First-principles data

Task: estimate the LDA result for Ba2ScTaO6 (P4/mmm).
Answer: lowest zone-center optical phonon frequency (negative if imaginary) 25.91 cm-1

Task: estimate the BLYP result for monoclinic ZrO<sub>2</sub>.
Answer: m<sub>e</sub>* 1.48 m_0